## Al(C2H5)2(EtCp) adsorbed on Al-terminated Ni2Al3(10-11)
rev-vdW-DF2 results
remark: this method missed its lab check on binding energies; an adsorbate's ring lies on the surface, and has nearly left its metal
harmonic free energy of adsorption at 10 Pa (200 °C): -0.68 eV
harmonic free energy of adsorption at 10 Pa (300 °C): -0.38 eV
harmonic free energy of adsorption at 10 Pa (400 °C): -0.08 eV